BLYP gives a neutral Ba vacancy in BaRh2B2 in I4/mmm, No. 139 (supercell of 25 atoms) a density of electronic states g(E) within roughly 0.4 eV on either side of the Fermi level of 0.308 states/eV per atom.